Calculated properties

## amorphous ternary oxide containing gallium and zinc in a mole ratio of 5 to 1, 12 Zn atoms, non-defective cell, melt-quench realization 8
r²SCAN results
remark: not checked against measurements; a learned potential made the glass
initial-state contribution to the zinc 1s binding-energy shift, averaged over the 9 atoms bonded to 4 O and referenced to the average of all zinc atoms: 0.00 eV
initial-state contribution to the zinc 1s binding-energy shift, averaged over the 3 atoms bonded to 5 O and referenced to the average of all zinc atoms: -0.01 eV